Crystal & Method & Remark & κ at 300 K in the Allen-Feldman model [W/mK] & Thermal diffusivity at 300 K [mm²/s] \\
\hline
non-crystalline Se-Te-Ge (47 at.% Te and 5 at.% Ge, balance Se) & r²SCAN+rVV10 & a learned potential made the glass; this method failed its lab check; its conductivities tend to be low & 0.132 & 0.110 \\
amorphous As15Ge13Se72 & r²SCAN+rVV10 & a learned potential made the glass; this method failed its lab check; its conductivities tend to be low & 0.135 & 0.105 \\